Compound, Symmetry, Case, Functional, Remark, Result, expt.
Pt3RhNi2Al6, I4mm, -, r2SCAN, -, electronic density of states near the Fermi level (within about 0.4 eV) 0.364 states/eV per atom, -
AgNCO, P21/m, "Ta_Ag defect, 1 in 8", vdW-DF2, doubtful: it includes the strain energy of another functional's geometry, energy of substitution 1.50 eV, -
Au7Ag2In2, C2/m, "(110) surface, 6.2 Å film", PBEsol, "doubtful: the cells may differ in a second way, such as a distortion that only some of them made, so their differences needn't come from the stated change", γ_surf 0.96 J m⁻², -
InGa3PAs3 (11-20) surface, R3m, 6.1 Å film, AM05, -, VBM depth below vacuum 5.02 eV, -
Li3AcAsP, C2/m, -, r2SCAN, doubtful, CBM effective mass 0.35 m_e, -
La3Pt3InGa2, Amm2, -, r2SCAN+SOC, -, electronic density of states near the Fermi level (within about 0.4 eV) 0.610 states/eV per atom, -
Ti2VSi2Ge (010) surface, Cmmm, 6.4 Å film, PBEsol, -, electronic density of states near the Fermi level (within about 0.2 eV) 0.730 states/eV per atom; spin polarization near the Fermi level -3.53 %; largest local spin magnetic moment μ_spin 0.626 μ_B, -
cubic Hf3N4, -, "Zn_Hf defect, 8.33% Zn", r2SCAN, -, computed maximum gap around the Fermi energy 1.731 eV; computed highest occupied to lowest unoccupied eigenvalue gap 0.000 eV, "undoped Hf3N4 (cubic Th3P4 type, I-43d): band gap 1.8 eV (nearly direct; spectroscopy combined with theory, soft X-ray spectroscopy)"
orthorhombic perovskite BiInO3 (010) surface, Pna21, 8.4 Å film, HSE06, -, electron affinity (EA) 2.63 eV, -
Sn2SbSe4, Fdd2, "(100) surface, 3.5 Å film", HSE06, "doubtful: the k-mesh, or the interpolation on it, may be too coarse", workfunction 5.28 eV, -
Ba2RhNi, R3m, -, PET-OMat-S (machine-learned potential), -, ΔHf -0.13 eV per atom, -
M-type GdTaO4, C2/c, "Nb_Ta defect, 1 in 4", HSE06, -, energy of substitution 0.55 eV, -